First-principles data

formula  space group  system  functional  remark  result  measured
CdZn4S4Se  R3m  -  r²SCAN  doubtful  mean lattice thermal conductivity at 300 K 6.593 W/(m K); lattice thermal conductivity along the c axis at 300 K 4.045 W/(m K); mean lattice thermal conductivity at 300 K with a single isotope of each element 6.804 W/(m K)  -
VW2Nb2C5  P3m1  -  PET-OMat-S (machine-learned potential)  -  bulk modulus 312 GPa  -
Y2BaS3  P-3m1  -  GGA-PBEsol  -  volume 23.2 Å³/atom  -
ZrLaBa2O6  C2/m  -  SCAN+rVV10  -  volume 16.6 Å³/atom  -
GaAg2Pd  Fmmm  -  LDA  -  density of states within about 0.4 eV of the Fermi level 0.313 states/eV per atom  -
Rh2LaSi2P  I4/mmm  -  MACE-MPA-0 (machine-learned potential)  -  bulk modulus 101 GPa  -
CoAsS  Pmn21  -  TM  -  density of states within about 0.2 eV of the Fermi level 0.055 states/eV per atom  -
CsCl-type FeSi  -  (110) in-plane biaxial strain of +2%  LDA  -  lowest optical phonon at the zone centre (negative if imaginary) 267.1 cm⁻¹  -
CdZnMg2Te4  I-4  -  MACE-MPA-0 (machine-learned potential)  -  shear modulus (Hill average) 13.60 GPa; Young's modulus (Hill average) 36.27 GPa; elastic constant C11 46.87 GPa; elastic constant C12 30.59 GPa; elastic constant C13 31.04 GPa; elastic constant C33 46.98 GPa  -
Be2RbF5  C2  +1.5% shear, axes [010] and [100]  r²SCAN  -  lowest optical phonon at the zone centre (negative if imaginary) 57.24 cm⁻¹; mean electronic relative permittivity 1.841; long-wavelength refractive index (mean over directions) 1.357  unstrained Be2RbF5 (phase not stated): refractive index = 1.332 (mean index)
PdCoSi  F-43m  -  r²SCAN  without LO-TO splitting  top optical phonon 376 cm-1  -
K2SeI4  I4/mmm  +2.25% shear strain between [001] and [110]  r2SCAN-L  -  theoretical band gap 1.46 eV  -
InAgSe2  R-3m  (11-20) in-plane biaxial strain of -0.75%  r²SCAN  -  lattice constant a 3.948 Å; lattice constant c 19.75 Å; density 7.064 g/cm³; mean distance to the nearest neighbour 2.785 Å; shortest distance from Se to its first shell of neighbours 2.764 Å; longest distance from Se to its first shell of neighbours 2.862 Å  InAgSe2 (α-NaFeO2 type, R-3m): a = 3.947, c = 19.884 Å (300 K, high-pressure phase, metastable at 1 bar); unstrained InAgSe2 (chalcopyrite, I-42d): density = 5.81 g/cm³ (X-ray)
SnSc2Se4  C2/m  -  GGA-PBEsol  -  shear modulus (Hill average) 24.02 GPa; Young's modulus (Hill average) 61.75 GPa; Poisson's ratio (Hill average) 0.285; longitudinal speed of sound in a polycrystal 4.062 km/s; transverse speed of sound in a polycrystal 2.226 km/s; elastic Debye temperature 250.5 K  -
InLaSe3  Pnma  -  mBEEF  -  mean electron mass 0.62 m_e  -
Zr2Cu2GeSiSb2  P-4m2  -  r²SCAN  -  resistivity from phonons at 300 K (in the basal plane) 20.76 μΩ cm; resistivity from phonons at 300 K (along c) 84.07 μΩ cm; electron-phonon coupling constant λ 0.221; electrons' mean free path at 300 K 13.27 nm  -
CsNaS  P-6m2  -  r²SCAN  -  lattice constant a 4.689 Å; lattice constant c 5.104 Å; density 3.211 g/cm³; mean distance to the nearest neighbour 3.045 Å  -
LiO8  F222  -  SevenNet-l3i5 (machine-learned potential)  without LO-TO splitting  top optical phonon 1452 cm-1  -
LiO  P42/mnm  uniaxial strain ∥ [100]: +0.8%  HSE  -  lattice constant c 3.398 Å; density 1.965 g/cm³; mean distance to the nearest neighbour 1.694 Å; shortest distance from Li to its first shell of neighbours 1.907 Å; longest distance from Li to its first shell of neighbours 1.921 Å; mean transverse strain -0.365 %  unstrained LiO (hexagonal, P63/mmc): density = 2.31 g/cm³ (298 K)
BiTeF  P63mc  -  LDA  -  energy of formation -1.12 eV/atom  -
Zn2SeTe  Pmmn  -  GGA-PBEsol  -  bulk modulus 71 GPa  -
ZnLaAsN  R3m  -  HSEsol+SOC  -  theoretical band gap 0.00 eV  -
AlSeCl  P3m1  -  HSE06+D3  -  theoretical band gap 4.63 eV  -
Hf2Se3Te  Cm  -  rev-vdW-DF2  -  density of states within about 0.2 eV of the Fermi level 0.088 states/eV per atom  -
SnV3CGe3  P3m1  on the lattice of SnSi3CGe3  HSE  -  theoretical band gap 0.00 eV  -
Al3Pd2Ba  P6/mmm  -  LDA  -  energy of formation -0.66 eV/atom  -
InSc2LuN  P4/mmm  -  PET-MAD-S 1.6 (machine-learned potential)  without LO-TO splitting  top optical phonon 432 cm-1  -
In3As2Sb  I-4m2  -  PBEsol0  doubtful: the run may have ended in a false, metastable or unconverged electronic or spin state  theoretical smallest direct gap 0.348 eV  -
InYS3  Pnma  -  GGA-PBEsol  -  bulk modulus 71 GPa  -
GaRh3CaGe  P-6m2  -  PBEsol+DMFT  -  largest lasting moment of a d shell in the paramagnet 0.037 μB; largest instantaneous moment of a d shell 1.135 μB; mass enhancement of the quasiparticles 1.091  -
MoSi5C6  P3m1  -  rSCAN  doubtful: it includes the strain energy of another functional's geometry  energy of formation -0.13 eV/atom  -
BiGaTe2  C2/m  -  GGA-PBEsol  -  theoretical band gap 0.00 eV  -